According to MS0, Al3Ga5As8 (R3m, No. 160) (ordered R3m structure with 25% unlike-atom pairs) (remark: doubtful: it includes the strain energy of another functional's geometry) has an energy relative to the R3m ordering with 38% unlike pairs of -0.090 meV/atom.